Formula	Space group	Functional	Result
CaCdSi2P4	I-4	HSE06	calculated least direct gap 1.41 eV
Ba4P2O	Cmce, #64	HSE06	calculated least direct gap 1.59 eV; calculated band gap with spin-orbit coupling 1.59 eV